{"formula": "Re transport along the (11-22)/[1-100] symmetric tilt grain boundary in hexagonal close-packed Ru", "xc": "r2SCAN meta-GGA", "remark": "this method missed its lab check", "energy of the substitutional Re above the most stable state of Re there [eV]": 0.00, "energy of the pair of substitutional Re and a vacancy on Ru sites above the most stable state of Re there [eV]": 2.29}
{"formula": "Re diffusing along the Σ11 (113)[1-10] STGB of fcc Rh", "xc": "DFT (PBEsol)", "remark": "the same calculation in r2SCAN missed its lab check", "energy of the substitutional Re above the most stable state of Re there [eV]": 0.00, "energy of the pair of substitutional Re and a vacancy on Rh sites above the most stable state of Re there [eV]": 1.71}